Relaxed structures from a DFT study of C on N's site in InAl7N8 (Cm)

They can include metastable forms and reference structures, such as a clean host or a free molecule. Learned potentials proposed many of the starting structures, and made any amorphous part.

A periodic cell (Al28CIn4N31, charge +5), relaxed in r2SCAN with forces of up to 0.24 eV/Å left:
64
Lattice="-5.0701 6.3149 5.4776 5.0701 6.3149 -5.4776 -5.1002 6.3149 -5.4806" pbc="T T T"
Al 0.002 11.003 -8.22
N -0.714 9.466 -7.487
Al -2.573 9.447 -7.388
Al -2.526 12.576 -7.321
N -0.595 12.591 -7.306
Al -2.833 15.764 -7.305
N -2.978 6.33 -5.463
N -3.08 9.448 -5.482
N 2.112 9.42 -5.456
In -0.063 9.502 -5.545
N -2.989 12.578 -5.473
In -5.065 12.664 -5.51
N -3.153 15.763 -5.464
In -5.055 18.886 -5.523
Al -0.012 12.605 -5.442
Al -5.113 15.77 -5.43
N -0.555 7.768 -4.467
Al 2.023 7.835 -4.529
Al -2.463 7.871 -4.535
Al -2.497 11.047 -4.521
N -0.634 11.161 -4.458
Al -2.551 14.18 -4.53
N -5.754 14.284 -4.467
N -5.756 17.274 -4.474
N -5.728 10.629 -4.331
C -5.731 9.412 -3.684
Al 0.001 4.733 -2.772
N -3.172 4.683 -2.719
N 1.898 4.726 -2.742
Al -0.061 7.843 -2.676
N 1.877 7.835 -2.689
N -3.098 7.872 -2.723
N -3.131 11.035 -2.709
Al -0.025 11.059 -2.717
Al -5.071 14.24 -2.734
N -3.171 14.205 -2.727
Al -4.905 7.741 -2.575
Al -4.951 11.22 -2.619
N -5.775 9.435 -2.311
N -0.576 3.127 -1.86
N -0.7 6.245 -1.944
N -0.699 12.651 -1.949
Al -2.508 3.121 -1.836
Al -2.562 6.231 -1.824
Al -2.448 9.467 -1.827
N -0.537 9.461 -1.8
Al -7.603 12.642 -1.85
N -5.685 12.663 -1.813
Al -2.57 12.655 -1.828
Al 0.196 3.209 -0.211
N -3.12 6.27 0.016
N -2.964 9.447 -0.03
In -5.042 9.459 0.047
Al -5.136 12.59 0.008
N -3.169 12.582 -0.001
Al -2.53 7.861 0.939
Al -2.537 11.033 0.943
Al -2.709 4.701 0.955
N -5.74 7.764 0.956
Al -7.634 11.023 0.957
N -5.763 11.136 0.964
Al -5.062 7.855 2.708
N -3.169 7.859 2.731
N -3.171 4.741 2.772

A periodic cell (Al28CIn4N31, charge +4, atomic moments summing to 0.6 μB), relaxed in r2SCAN with forces of up to 0.19 eV/Å left:
64
Lattice="-5.0701 6.3149 5.4776 5.0701 6.3149 -5.4776 -5.1002 6.3149 -5.4806" pbc="T T T"
Al -0.01 10.989 -8.214
N -0.715 9.45 -7.465
Al -2.578 9.444 -7.374
Al -2.542 12.571 -7.302
N -0.611 12.576 -7.293
Al -2.806 15.757 -7.293
N -2.995 6.315 -5.471
In -5.099 6.353 -5.46
N -3.102 9.449 -5.475
In -0.059 9.458 -5.509
N 2.084 9.453 -5.498
N -3.01 12.573 -5.459
N -3.156 15.762 -5.454
Al -0.025 6.312 -5.445
N 1.952 6.323 -5.442
Al -0.02 12.595 -5.437
Al -5.112 15.78 -5.442
N -0.637 7.76 -4.456
Al -2.504 7.859 -4.533
Al 2.28 7.92 -4.49
Al -2.504 11.039 -4.513
Al -2.557 14.179 -4.529
N -5.756 14.286 -4.465
N -5.747 17.276 -4.477
N -0.638 11.149 -4.448
N -5.769 10.597 -4.334
C -6.051 9.363 -3.659
Al -0.002 4.731 -2.775
N -3.18 4.695 -2.729
N 1.898 4.722 -2.735
Al -0.051 7.84 -2.702
N 1.87 7.827 -2.677
N -3.134 7.877 -2.714
N -3.131 11.027 -2.699
Al -0.024 11.057 -2.694
Al -5.078 14.221 -2.727
N -3.176 14.2 -2.728
Al -4.953 7.736 -2.602
Al -4.962 11.157 -2.638
N -5.83 9.427 -2.247
Al -2.517 3.131 -1.857
N -0.584 3.129 -1.869
N -0.708 6.247 -1.947
N -0.693 12.646 -1.932
Al -2.575 6.243 -1.825
N -0.549 9.447 -1.804
Al -2.456 9.458 -1.818
Al -7.606 12.625 -1.838
N -5.668 12.63 -1.811
Al -2.565 12.654 -1.817
Al 0.169 3.188 -0.2
N -3.128 6.283 0.018
In 0.01 6.333 -0.025
In -5.06 9.451 0.023
N -2.972 9.456 -0.017
Al -2.7 4.706 0.95
Al -2.535 7.871 0.947
Al -7.634 11.033 0.944
Al -2.527 11.041 0.948
N -5.744 7.76 0.956
N -5.746 11.144 0.954
Al -5.068 7.848 2.709
N -3.169 7.855 2.741
N -3.176 4.734 2.771

A periodic cell (Al28CIn4N31, charge +2, atomic moments summing to 0.6 μB), relaxed in r2SCAN with forces of up to 0.22 eV/Å left:
64
Lattice="-5.0701 6.3149 5.4776 5.0701 6.3149 -5.4776 -5.1002 6.3149 -5.4806" pbc="T T T"
Al 0.043 10.932 -8.283
N -0.732 9.46 -7.435
Al -2.611 9.521 -7.253
Al -2.477 12.629 -7.255
Al -2.61 15.737 -7.254
C -0.304 12.629 -7.218
N -2.95 6.315 -5.472
Al -5.091 9.462 -5.461
N -3.173 9.475 -5.453
In 0.003 9.525 -5.479
N 2.112 9.459 -5.464
Al -5.09 15.797 -5.461
N -3.172 15.784 -5.454
In -5.058 6.314 -5.447
Al -0.013 6.315 -5.439
N 1.925 6.314 -5.446
N -2.92 12.63 -5.399
Al -0.579 12.631 -5.224
Al -2.483 7.912 -4.578
N -0.615 7.794 -4.478
Al 2.533 7.841 -4.517
N -5.769 8.024 -4.491
N -5.77 17.234 -4.491
N -5.689 10.948 -4.439
Al -2.624 10.985 -4.438
N -5.689 14.311 -4.439
Al -2.625 14.275 -4.437
N -0.77 11.071 -4.341
N -3.133 4.637 -2.816
Al -5.027 8.012 -2.805
N -3.132 7.993 -2.817
Al -0.024 4.761 -2.72
N 1.923 4.784 -2.685
N 1.924 7.845 -2.686
Al -0.023 7.869 -2.718
Al -0.024 11.049 -2.664
Al -5.071 11.059 -2.657
Al -5.072 14.201 -2.657
N -3.193 11.035 -2.645
N -3.194 14.224 -2.644
Al -2.699 6.315 -2.067
N -5.801 9.485 -1.957
N -0.796 6.315 -1.94
N -0.687 12.63 -1.925
Al -2.466 3.159 -1.823
N -0.556 3.181 -1.788
N -0.554 9.449 -1.788
Al -2.464 9.471 -1.824
Al -7.571 12.63 -1.811
N -5.672 12.629 -1.8
Al -2.577 12.63 -1.795
N -4.169 6.318 -0.839
In 0.02 6.315 -0.027
In -5.066 9.419 -0.001
N -2.958 9.485 0.012
Al -7.555 11.033 0.9
Al -2.538 11.101 0.96
N -5.686 11.15 0.999
N -5.842 7.875 1.136
Al -2.376 4.39 1.178
Al -2.376 8.239 1.178
N -3.167 4.739 2.789
Al -5.095 7.896 2.813
N -3.169 7.891 2.788

A periodic cell (Al28CIn4N31, charge +5), relaxed in HSE06 with forces of up to 0.30 eV/Å left:
64
Lattice="-5.0701 6.3149 5.4776 5.0701 6.3149 -5.4776 -5.1002 6.3149 -5.4806" pbc="T T T"
Al 0.167 10.649 -8.395
N -0.72 9.444 -7.395
Al -2.836 12.63 -7.357
C -0.749 12.63 -7.336
Al -2.611 9.508 -7.231
Al -2.611 15.751 -7.231
In -5.047 6.315 -5.458
N -2.955 6.315 -5.453
Al -5.085 9.463 -5.489
In 0.049 9.503 -5.454
Al -5.085 15.796 -5.489
Al 0.005 6.315 -5.41
N 1.946 6.315 -5.429
N -3.178 9.451 -5.438
N 2.143 9.477 -5.44
In -5.089 12.63 -5.432
N -2.829 12.629 -5.432
N -3.178 15.809 -5.438
Al -0.891 12.63 -5.051
Al -2.465 7.907 -4.613
N -0.619 7.796 -4.468
Al 2.548 7.843 -4.517
N -5.744 8.014 -4.474
N -5.743 17.245 -4.474
N -5.627 10.931 -4.41
Al -2.644 10.906 -4.403
N -5.627 14.328 -4.409
Al -2.644 14.353 -4.403
N -0.758 11.034 -4.339
Al -4.903 8.295 -2.918
N -3.092 4.668 -2.769
N -3.092 7.962 -2.769
Al -0.008 4.697 -2.737
N 1.893 4.724 -2.713
Al -0.008 7.932 -2.737
N 1.893 7.906 -2.713
Al 0.011 11.059 -2.657
N -3.184 11.017 -2.62
Al -5.058 11.097 -2.61
Al -5.057 14.162 -2.61
N -3.184 14.242 -2.621
Al -2.433 6.315 -2.281
N -0.634 6.315 -1.928
N -5.79 9.501 -1.918
N -0.675 12.63 -1.929
Al -2.421 3.139 -1.774
N -0.543 3.161 -1.788
Al -2.421 9.49 -1.774
N -0.543 9.468 -1.788
Al -7.559 12.63 -1.795
N -5.662 12.63 -1.76
Al -2.559 12.63 -1.778
N -4.784 6.315 -1.297
In -5.021 9.442 0.023
N -2.927 9.468 0.038
Al -7.535 11.038 0.864
N -5.689 11.149 1.009
Al -2.522 11.101 0.96
N -5.827 7.91 1.139
Al -2.308 4.339 1.249
Al -2.308 8.29 1.249
N -3.14 4.739 2.812
Al -5.059 7.885 2.82
N -3.14 7.891 2.812

A periodic cell (Al28CIn4N31, charge +4, net moment 1 μB), relaxed in HSE06 with forces of up to 0.32 eV/Å left:
64
Lattice="-5.0701 6.3149 5.4776 5.0701 6.3149 -5.4776 -5.1002 6.3149 -5.4806" pbc="T T T"
Al 0.104 10.761 -8.384
N -0.729 9.466 -7.414
Al -2.652 12.63 -7.315
Al -2.618 9.517 -7.238
C -0.419 12.63 -7.242
Al -2.618 15.742 -7.238
In -5.053 6.315 -5.46
N -2.957 6.315 -5.466
Al -5.085 9.469 -5.489
In 0.026 9.511 -5.463
N 2.122 9.481 -5.452
In -5.072 12.63 -5.464
Al -5.085 15.79 -5.489
Al -0.005 6.315 -5.426
N 1.934 6.315 -5.443
N -3.175 9.459 -5.444
N -2.843 12.63 -5.415
N -3.175 15.801 -5.444
Al -0.803 12.63 -5.117
Al -2.472 7.902 -4.597
N -0.615 7.795 -4.477
Al 2.53 7.843 -4.528
N -5.768 8.025 -4.51
N -5.768 17.234 -4.51
N -5.643 10.942 -4.424
Al -2.641 10.931 -4.409
N -5.642 14.318 -4.424
Al -2.641 14.328 -4.409
N -0.771 11.04 -4.336
Al -4.967 8.183 -2.906
N -3.123 4.656 -2.798
N -3.123 7.974 -2.798
Al -0.023 4.741 -2.729
N 1.912 4.763 -2.698
Al -0.024 7.888 -2.729
N 1.911 7.867 -2.698
Al -0.006 11.05 -2.662
N -3.189 11.023 -2.624
Al -5.062 11.078 -2.629
Al -5.062 14.182 -2.629
N -3.189 14.236 -2.625
Al -2.598 6.315 -2.15
N -0.742 6.315 -1.916
N -5.799 9.478 -1.936
N -0.677 12.63 -1.932
Al -2.442 3.151 -1.796
N -0.55 3.181 -1.796
N -0.55 9.449 -1.795
Al -2.442 9.478 -1.796
Al -7.565 12.63 -1.805
N -5.667 12.63 -1.78
Al -2.564 12.63 -1.789
N -4.476 6.315 -1.025
In -5.044 9.433 0.015
N -2.948 9.464 0.025
Al -7.542 11.042 0.88
Al -2.54 11.101 0.949
N -5.685 11.149 1.001
N -5.841 7.904 1.141
Al -2.32 4.344 1.233
Al -2.32 8.286 1.233
N -3.151 4.734 2.802
Al -5.076 7.894 2.816
N -3.151 7.896 2.802

A periodic cell (Al28CIn4N31, charge +2, net moment 1 μB), relaxed in HSE06:
64
Lattice="-5.0701 6.3149 5.4776 5.0701 6.3149 -5.4776 -5.1002 6.3149 -5.4806" pbc="T T T"
In -0.032 12.63 -10.939
Al -0.049 10.886 -8.24
Al -2.861 12.63 -7.625
N -0.748 9.432 -7.419
Al -2.638 9.464 -7.318
Al -2.638 15.795 -7.318
C -1.144 12.63 -6.725
N -2.521 12.63 -5.765
N -3.011 6.315 -5.481
N 1.905 6.315 -5.47
N -3.171 9.491 -5.464
In 0.011 9.469 -5.475
N 2.11 9.496 -5.502
N -3.17 15.769 -5.464
Al -0.06 6.315 -5.443
Al -5.116 9.486 -5.449
Al -5.116 15.773 -5.448
Al -2.58 7.883 -4.55
Al 2.514 7.918 -4.591
N -0.717 7.792 -4.493
N -5.776 8.008 -4.46
N -5.705 10.968 -4.477
Al -2.449 11.006 -4.541
N -5.705 14.291 -4.477
Al -2.448 14.254 -4.541
N -5.776 17.251 -4.459
N -0.607 11.103 -4.367
Al -0.087 4.704 -2.768
N 1.808 4.673 -2.823
Al -0.087 7.926 -2.768
N 1.808 7.957 -2.823
Al -5.12 8.058 -2.763
N -3.173 11.048 -2.764
N -3.173 14.212 -2.764
N -3.241 4.746 -2.705
N -3.241 7.884 -2.705
Al -5.086 11.068 -2.721
Al -5.086 14.191 -2.721
Al 0.01 11.052 -2.646
N -0.679 6.315 -1.979
N -5.818 9.513 -1.942
N -0.705 12.63 -1.929
Al -2.511 3.151 -1.839
N -0.602 3.166 -1.79
Al -2.609 6.315 -1.813
Al -2.511 9.478 -1.839
N -0.602 9.463 -1.789
Al -7.581 12.63 -1.824
N -5.662 12.63 -1.813
Al -2.592 12.63 -1.843
N -3.107 6.315 0.049
In 0.001 6.315 -0.036
N -2.96 9.449 -0.024
In -5.059 9.476 0.002
Al -5.004 6.315 0.303
Al -2.556 11.026 0.887
Al -7.65 11.061 0.927
Al -2.515 4.727 0.968
Al -2.515 7.903 0.968
N -5.787 11.152 0.985
N -5.676 7.841 1.111
N -3.151 4.758 2.772
Al -5.06 7.893 2.832
N -3.151 7.872 2.772

A periodic cell (Al28CIn4N31, charge +1, net moment 2 μB), relaxed in HSE06:
64
Lattice="-5.0701 6.3149 5.4776 5.0701 6.3149 -5.4776 -5.1002 6.3149 -5.4806" pbc="T T T"
Al -0.01 10.92 -8.301
N -0.745 9.472 -7.431
Al -2.671 12.632 -7.358
Al -2.638 9.474 -7.305
Al -2.638 15.789 -7.305
C -0.57 12.632 -7.185
N -2.985 6.316 -5.477
N 1.914 6.317 -5.456
Al -5.113 9.493 -5.462
N -3.166 9.479 -5.454
In -0.001 9.486 -5.48
N 2.1 9.484 -5.474
N -2.961 12.632 -5.499
Al -5.113 15.77 -5.462
N -3.166 15.785 -5.454
Al -0.038 6.317 -5.444
N -0.676 7.791 -4.482
Al -2.549 7.89 -4.544
Al 2.523 7.901 -4.545
N -5.767 8.017 -4.512
N -5.736 10.944 -4.463
Al -2.543 11.05 -4.522
Al -2.543 14.213 -4.522
N -5.736 14.319 -4.463
N -5.767 17.247 -4.513
N -0.669 11.143 -4.427
Al -5.08 8.029 -2.823
N -3.196 4.73 -2.717
N 1.874 4.741 -2.737
Al -0.047 4.751 -2.74
N -3.195 7.904 -2.717
Al -0.047 7.882 -2.74
N 1.875 7.893 -2.737
N -3.188 11.035 -2.714
Al -5.096 11.051 -2.721
Al -0.018 11.061 -2.693
Al -5.097 14.212 -2.721
N -3.189 14.229 -2.714
N -0.721 6.317 -1.96
N -5.815 9.476 -1.953
N -0.716 12.631 -1.949
Al -2.504 3.154 -1.82
N -0.589 3.173 -1.814
Al -2.615 6.317 -1.803
Al -2.505 9.479 -1.82
N -0.589 9.46 -1.814
Al -7.59 12.631 -1.83
N -5.669 12.632 -1.814
Al -2.604 12.632 -1.828
In 0.001 6.317 -0.002
In -5.071 9.462 -0.002
N -2.97 9.464 0.004
In -10.155 12.632 -0.011
N -3.103 6.316 0.069
Al -5.026 6.317 0.199
Al -2.548 11.047 0.932
Al -7.619 11.058 0.934
Al -2.517 4.726 0.975
Al -2.518 7.907 0.975
N -5.746 11.157 0.995
N -5.739 7.805 1.051
N -3.173 4.752 2.775
Al -5.088 7.887 2.784
N -3.173 7.881 2.775

A periodic cell (Al28CIn4N31, net moment 1 μB), relaxed in HSE06:
64
Lattice="-5.0701 6.3149 5.4776 5.0701 6.3149 -5.4776 -5.1002 6.3149 -5.4806" pbc="T T T"
Al -0.06 10.957 -8.217
N -0.745 9.421 -7.435
Al -2.575 12.632 -7.375
Al -2.629 9.469 -7.309
C -0.534 12.631 -7.252
Al -2.63 15.795 -7.309
N -2.986 6.317 -5.472
Al -5.115 9.49 -5.451
N -3.164 9.482 -5.457
In -0.009 9.495 -5.488
N 2.098 9.484 -5.476
N -2.954 12.632 -5.514
Al -5.115 15.774 -5.451
N -3.165 15.781 -5.457
In -5.092 6.317 -5.447
Al -0.041 6.316 -5.443
N 1.915 6.317 -5.45
N -0.677 7.795 -4.482
Al -2.556 7.897 -4.532
Al 2.529 7.907 -4.536
N -5.763 8.031 -4.488
N -5.738 10.956 -4.474
Al -2.536 11.058 -4.529
Al -2.536 14.205 -4.529
N -5.738 14.307 -4.474
N -5.764 17.232 -4.488
N -0.664 11.154 -4.428
N -3.196 4.711 -2.72
N 1.873 4.741 -2.734
Al -0.044 4.751 -2.739
N -3.196 7.922 -2.72
Al -0.044 7.882 -2.739
N 1.873 7.893 -2.734
Al -5.13 7.991 -2.738
N -3.185 11.045 -2.718
Al -5.1 11.059 -2.727
Al -0.019 11.068 -2.696
Al -5.1 14.204 -2.728
N -3.184 14.218 -2.718
N -0.735 6.317 -1.97
N -5.816 9.527 -1.957
N -0.71 12.631 -1.927
Al -2.507 3.154 -1.827
N -0.587 3.169 -1.812
Al -2.642 6.317 -1.819
Al -2.508 9.479 -1.827
N -0.588 9.464 -1.812
Al -7.59 12.632 -1.825
N -5.668 12.632 -1.814
Al -2.599 12.631 -1.822
In 0.016 6.316 -0.027
In -5.079 9.454 -0.011
N -2.972 9.464 0.002
Al -5.045 6.316 0.118
N -3.104 6.316 0.062
Al -2.541 11.042 0.941
Al -7.626 11.052 0.946
Al -2.521 4.734 0.968
N -5.734 7.794 1.049
Al -2.521 7.899 0.967
N -5.747 11.154 0.996
N -3.176 4.757 2.773
Al -5.089 7.881 2.782
N -3.176 7.876 2.772

A periodic cell (Al28CIn4N31, charge -1), relaxed in HSE06:
64
Lattice="-5.0701 6.3149 5.4776 5.0701 6.3149 -5.4776 -5.1002 6.3149 -5.4806" pbc="T T T"
Al -0.031 11.021 -8.211
N -0.737 9.441 -7.449
Al -2.623 9.486 -7.313
Al -2.488 12.63 -7.303
C -0.546 12.631 -7.29
Al -2.623 15.777 -7.314
N -2.983 6.317 -5.467
Al -5.113 9.489 -5.45
N -3.161 9.485 -5.458
In -0.014 9.511 -5.502
N 2.092 9.481 -5.47
N -3.022 12.632 -5.462
Al -5.113 15.773 -5.45
N -3.161 15.779 -5.459
In -5.093 6.316 -5.437
Al -0.028 6.317 -5.449
N 1.924 6.316 -5.446
Al -0.03 12.632 -5.424
N -0.657 7.8 -4.497
Al -2.536 7.905 -4.533
Al 2.532 7.904 -4.514
N -5.759 8.035 -4.492
N -5.747 10.953 -4.473
Al -2.552 11.068 -4.521
Al -2.552 14.197 -4.521
N -5.747 14.309 -4.472
N -5.759 17.227 -4.492
N -0.675 11.158 -4.426
N -3.162 4.682 -2.741
N 1.865 4.75 -2.719
Al -0.044 4.758 -2.738
Al -5.102 7.927 -2.733
Al -0.044 7.875 -2.737
N 1.865 7.882 -2.718
N -3.163 7.953 -2.741
Al -5.1 11.048 -2.73
N -3.185 11.046 -2.705
Al -0.018 11.069 -2.698
Al -5.101 14.214 -2.729
N -3.186 14.219 -2.705
N -0.771 6.317 -1.982
N -5.808 9.507 -1.972
N -0.705 12.632 -1.92
Al -2.499 3.154 -1.825
N -0.582 3.164 -1.81
Al -2.701 6.317 -1.834
Al -2.499 9.48 -1.825
N -0.583 9.469 -1.81
Al -7.591 12.631 -1.821
N -5.669 12.631 -1.818
Al -2.596 12.632 -1.817
In -0.018 6.317 -0.043
In -5.085 9.438 -0.024
N -2.978 9.466 0.007
N -3.123 6.316 0.064
Al -7.605 11.044 0.944
Al -2.527 4.737 0.964
Al -2.527 7.896 0.964
Al -2.538 11.044 0.963
N -5.727 11.149 0.98
N -5.746 7.79 1.052
N -3.173 4.756 2.774
Al -5.088 7.879 2.779
N -3.173 7.878 2.775

A periodic cell (Al28CIn4N31, charge +3, net moment 2 μB), relaxed in HSE06 with forces of up to 0.55 eV/Å left:
64
Lattice="-5.0701 6.3149 5.4776 5.0701 6.3149 -5.4776 -5.1002 6.3149 -5.4806" pbc="T T T"
Al 0.038 10.851 -8.305
N -0.735 9.44 -7.416
Al -2.557 12.63 -7.333
C -0.354 12.63 -7.282
Al -2.617 9.517 -7.245
Al -2.617 15.742 -7.245
N -2.957 6.315 -5.47
N 1.929 6.315 -5.45
Al -5.084 9.463 -5.468
In 0.019 9.512 -5.468
N 2.118 9.473 -5.461
In -5.042 12.63 -5.493
Al -5.085 15.796 -5.468
In -5.056 6.315 -5.441
Al -0.013 6.314 -5.426
N -3.171 9.469 -5.448
N -2.824 12.63 -5.438
N -3.171 15.79 -5.448
Al -0.7 12.63 -5.165
Al -2.489 7.905 -4.58
N -0.624 7.797 -4.476
Al 2.526 7.847 -4.53
N -5.774 8.026 -4.495
N -5.774 17.234 -4.495
N -5.655 10.956 -4.438
Al -2.62 10.955 -4.425
N -5.655 14.304 -4.438
Al -2.62 14.304 -4.425
N -0.759 11.051 -4.335
N -3.144 4.648 -2.802
N -3.144 7.981 -2.803
Al -5.032 8.094 -2.828
Al -0.033 4.754 -2.724
N 1.908 4.769 -2.701
Al -0.033 7.875 -2.724
N 1.909 7.861 -2.701
Al -0.011 11.048 -2.655
N -3.185 11.032 -2.639
Al -5.062 11.071 -2.645
Al -5.062 14.188 -2.645
N -3.185 14.228 -2.639
Al -2.669 6.315 -2.088
N -0.779 6.315 -1.914
N -5.805 9.505 -1.938
N -0.672 12.63 -1.919
Al -2.456 3.159 -1.813
N -0.553 3.183 -1.787
N -0.553 9.446 -1.787
Al -2.456 9.47 -1.814
Al -7.561 12.63 -1.807
N -5.661 12.63 -1.787
Al -2.562 12.63 -1.796
N -4.346 6.315 -0.961
In -5.051 9.433 0.009
N -2.952 9.471 0.016
Al -7.559 11.039 0.898
Al -2.545 11.097 0.947
N -5.695 11.148 1.002
N -5.829 7.894 1.143
Al -2.335 4.356 1.213
Al -2.335 8.274 1.213
N -3.156 4.739 2.795
Al -5.081 7.897 2.822
N -3.156 7.891 2.795

A periodic cell (Al28CIn4N31, charge +3), relaxed in HSE06 with forces of up to 0.23 eV/Å left:
64
Lattice="-5.0701 6.3149 5.4776 5.0701 6.3149 -5.4776 -5.1002 6.3149 -5.4806" pbc="T T T"
Al 0.077 10.872 -8.356
N -0.727 9.487 -7.427
Al -2.559 12.63 -7.265
Al -2.615 9.528 -7.241
C -0.337 12.63 -7.201
Al -2.615 15.731 -7.241
In -5.054 6.315 -5.466
N -2.957 6.315 -5.471
Al -5.087 9.463 -5.479
In 0.012 9.522 -5.47
N 2.111 9.478 -5.46
In -5.072 12.63 -5.483
Al -5.087 15.796 -5.479
Al -0.007 6.315 -5.433
N 1.93 6.315 -5.446
N -3.174 9.465 -5.447
N -2.891 12.63 -5.387
N -3.174 15.794 -5.447
Al -0.709 12.63 -5.197
Al -2.476 7.904 -4.588
N -0.612 7.796 -4.481
Al 2.524 7.844 -4.525
N -5.774 8.021 -4.516
N -5.774 17.238 -4.516
N -5.66 10.943 -4.433
Al -2.636 10.957 -4.418
N -5.66 14.316 -4.433
Al -2.636 14.302 -4.418
N -0.776 11.055 -4.344
Al -4.993 8.072 -2.878
N -3.127 4.649 -2.81
N -3.127 7.98 -2.81
Al -0.026 4.759 -2.722
N 1.919 4.781 -2.688
N 1.919 7.849 -2.688
Al -0.026 7.871 -2.722
Al -0.016 11.05 -2.671
N -3.19 11.027 -2.628
Al -5.064 11.058 -2.644
Al -5.064 14.201 -2.644
N -3.19 14.232 -2.628
Al -2.669 6.315 -2.086
N -0.781 6.315 -1.916
N -5.797 9.457 -1.949
N -0.678 12.63 -1.933
Al -2.453 3.157 -1.811
N -0.552 3.183 -1.796
N -0.551 9.446 -1.796
Al -2.453 9.473 -1.811
Al -7.565 12.63 -1.808
N -5.665 12.63 -1.792
Al -2.568 12.63 -1.792
N -4.328 6.315 -0.923
In -5.058 9.422 0.008
N -2.959 9.467 0.018
Al -7.546 11.041 0.89
N -5.682 11.148 0.996
Al -2.546 11.101 0.953
N -5.846 7.89 1.133
Al -2.337 4.353 1.218
Al -2.337 8.277 1.218
N -3.155 4.733 2.8
Al -5.086 7.895 2.806
N -3.155 7.897 2.8

A periodic cell (Al28CIn4N31, charge +5), relaxed in DD-RSH-CAM with forces of up to 0.30 eV/Å left:
64
Lattice="-5.0701 6.3149 5.4776 5.0701 6.3149 -5.4776 -5.1002 6.3149 -5.4806" pbc="T T T"
Al 0.167 10.652 -8.397
N -0.716 9.444 -7.394
Al -2.85 12.63 -7.356
C -0.781 12.63 -7.33
Al -2.608 9.508 -7.232
Al -2.608 15.752 -7.232
In -5.041 6.315 -5.456
N -2.948 6.315 -5.453
Al -5.08 9.458 -5.487
In 0.051 9.507 -5.451
Al -5.081 15.801 -5.487
Al 0.011 6.315 -5.409
N 1.957 6.315 -5.429
N -3.173 9.455 -5.439
N 2.147 9.476 -5.44
In -5.102 12.63 -5.431
N -2.837 12.63 -5.428
N -3.173 15.805 -5.439
Al -0.907 12.63 -5.049
Al -2.463 7.909 -4.618
N -0.62 7.796 -4.473
Al 2.548 7.846 -4.515
N -5.744 8.015 -4.475
N -5.744 17.244 -4.475
N -5.624 10.925 -4.408
Al -2.643 10.907 -4.398
N -5.624 14.335 -4.408
Al -2.643 14.353 -4.398
N -0.761 11.036 -4.334
Al -4.903 8.293 -2.919
N -3.092 4.667 -2.773
N -3.092 7.962 -2.773
Al -0.006 4.697 -2.745
N 1.89 4.72 -2.711
Al -0.005 7.933 -2.745
N 1.89 7.91 -2.711
Al 0.008 11.056 -2.654
N -3.185 11.015 -2.618
Al -5.056 11.094 -2.608
Al -5.057 14.165 -2.608
N -3.186 14.244 -2.618
Al -2.426 6.315 -2.3
N -0.63 6.315 -1.935
N -5.786 9.5 -1.917
N -0.667 12.63 -1.926
Al -2.417 3.14 -1.773
N -0.542 3.168 -1.784
Al -2.417 9.49 -1.773
N -0.542 9.462 -1.784
Al -7.555 12.63 -1.796
N -5.657 12.63 -1.762
Al -2.552 12.63 -1.781
N -4.823 6.315 -1.306
In -5.019 9.438 0.026
N -2.923 9.469 0.038
Al -7.533 11.035 0.86
N -5.69 11.149 1.004
Al -2.523 11.099 0.963
N -5.831 7.908 1.143
Al -2.303 4.332 1.253
Al -2.303 8.297 1.253
N -3.14 4.738 2.811
Al -5.063 7.889 2.823
N -3.14 7.891 2.811

A periodic cell (Al28CIn4N31, charge +4, net moment 1 μB), relaxed in DD-RSH-CAM with forces of up to 0.12 eV/Å left:
64
Lattice="-5.0701 6.3149 5.4776 5.0701 6.3149 -5.4776 -5.1002 6.3149 -5.4806" pbc="T T T"
Al 0.102 10.758 -8.387
N -0.726 9.463 -7.414
Al -2.663 12.63 -7.312
Al -2.615 9.518 -7.236
C -0.437 12.63 -7.244
Al -2.615 15.741 -7.236
In -5.051 6.315 -5.458
N -2.954 6.315 -5.465
Al -5.081 9.467 -5.49
In 0.027 9.515 -5.459
N 2.125 9.477 -5.45
In -5.084 12.63 -5.469
Al -5.081 15.793 -5.491
Al -0.003 6.315 -5.425
N 1.94 6.315 -5.443
N -3.171 9.46 -5.443
N -2.85 12.63 -5.411
N -3.171 15.799 -5.443
Al -0.815 12.63 -5.119
Al -2.469 7.903 -4.598
N -0.615 7.795 -4.479
Al 2.531 7.843 -4.527
N -5.767 8.028 -4.512
N -5.767 17.231 -4.512
N -5.638 10.936 -4.423
Al -2.637 10.931 -4.407
N -5.638 14.323 -4.423
Al -2.637 14.328 -4.407
N -0.773 11.044 -4.333
Al -4.968 8.187 -2.909
N -3.126 4.653 -2.8
N -3.126 7.977 -2.8
Al -0.024 4.743 -2.732
N 1.91 4.76 -2.697
Al -0.024 7.887 -2.732
N 1.91 7.869 -2.697
Al -0.006 11.05 -2.661
N -3.189 11.023 -2.624
Al -5.06 11.078 -2.628
Al -5.06 14.182 -2.628
N -3.189 14.237 -2.624
Al -2.603 6.315 -2.164
N -0.748 6.315 -1.924
N -5.796 9.481 -1.936
N -0.671 12.63 -1.928
Al -2.44 3.15 -1.794
N -0.55 3.183 -1.794
N -0.55 9.447 -1.795
Al -2.44 9.48 -1.794
Al -7.564 12.63 -1.804
N -5.665 12.63 -1.782
Al -2.558 12.63 -1.791
N -4.506 6.315 -1.034
In -5.043 9.43 0.019
N -2.945 9.467 0.027
Al -7.539 11.042 0.879
N -5.685 11.149 0.999
Al -2.539 11.102 0.951
N -5.843 7.901 1.144
Al -2.313 4.334 1.237
Al -2.313 8.296 1.237
N -3.148 4.731 2.802
Al -5.076 7.895 2.817
N -3.148 7.899 2.802
